DFT results

formula; symmetry; case; method; result; measured
yttrium nickel borocarbide; I4/mmm; -; GGA-PBEsol; "unit-cell edge length a 3.507 Å; lattice parameter c 10.30 Å; ρ 6.290 g/cm³; mean distance to the closest neighbouring atom 1.847 Å"; a = 3.529, c = 10.538 Å (300 K)
Ruddlesden-Popper strontium orthostannate; I4/mmm; under biaxial strain of +1% in the (001) plane; r2SCAN meta-GGA; lattice strain perpendicular to the (001) planes -0.626 %; -